DFT results

At the SCAN level, Ga2Sb (space group P63/mmc, no. 194) (uniaxial [0001] strain of +2.4%) shows a near-Fermi-level density of states (DOS, window half-width ≈ 0.2 eV) of 0.391 states/eV per atom and a uniaxial stress (+ tensile, − compressive) of 0.495 GPa.

According to rMS-RPBEl, V4NiPd (space group Cmmm, no. 65) has a theoretical bandgap of 0.0 eV.

According to HSE, Rb3Bi3Te2SSe3 (space group Cm, no. 8) (in the K3Bi3Te2SSe3 lattice) (remark: without LO-TO splitting) has a top zone-centre optical mode of 213 cm^-1.

At the GGA-PBEsol level, RbBaSb (space group P63/mmc, no. 194) (remark: without LO-TO splitting) shows a top zone-centre optical mode of 103 cm^-1.

At the GGA-PBEsol level, CsRbLi2Se2 (space group P4mm, no. 99) (remark: without LO-TO splitting) shows a top zone-centre optical mode of 352 cm^-1.

At the HSE level, Ta2W3Mn (space group R-3m, no. 166) (remark: doubtful) shows an incompressibility of 238 GPa.

At the HSE level, Rb2PdSeS (space group C2/m) shows a ΔHf of -1.0 eV/atom.

According to r²SCAN, GeSi5N8 (space group F-43m, no. 216) has a min. optical phonon freq. at Γ (imag. as negative) of 294.7 cm^-1, a mean κ_lat (T = 300 K) of 82.00 W/mK and a mean κ_lat of the monoisotopic crystal at T = 300 K of 87.49 W/mK.

At the BEEF-vdW level, Y4BiP2Se (space group P2/m, no. 10) shows a mean atomic volume of 25 Å3/atom.

At the GGA-PBEsol level, NaAsSe3 (space group C2/m, no. 12) shows a mean atomic volume of 26 Å3/atom.

According to HSE12, ErCoAg (space group Imma) has a near-Fermi-level density of states (DOS, window half-width ≈ 0.2 eV) of 0.539 states/eV per atom, a spin polarisation of the electronic states near the Fermi level of 5.79 % and a maximum local spin moment of 2.974 μB.

According to MACE-MPA-0 (machine-learned potential), CsKAgSb (space group P21/m, no. 11) (-3.6% biaxial (001) strain at constant perpendicular cell length) (remark: without LO-TO splitting) has a top zone-centre optical mode of 189 cm^-1.

At the r²SCAN+SOC level, NiAs-type niobium(II) sulfide (uniaxial [1-100] strain of -1%) shows a near-Fermi-level density of states (DOS, window half-width ≈ 0.2 eV) of 0.644 states/eV per atom, an average vF of 5.371 10⁵ m/s, a strain energy Es of 0.809 meV per atom and a uniaxial stress (+ tensile, − compressive) of -1.665 GPa.

At the PET-OMAD-S (machine-learned potential) level, Cs4Cu4Te3Se (space group Cm, no. 8) (uniaxial [100] strain of -3%) shows a strain energy Es of 1.725 meV per atom and a uniaxial stress (+ tensile, − compressive) of -0.454 GPa.

At the r²SCAN+SOC level, Ti4CAs2N (space group P-3m1, no. 164) shows a ΔHf of -1.2 eV/atom.

At the PBEsol0 level, potassium metatantalate (KTaO3) (space group Pm-3m, no. 221) (uniaxial [001] strain of -2.4%) shows a theoretical bandgap of 4.2 eV. As measured, KTaO3 (Pm-3m) has a band gap of 3.6 eV (n-type).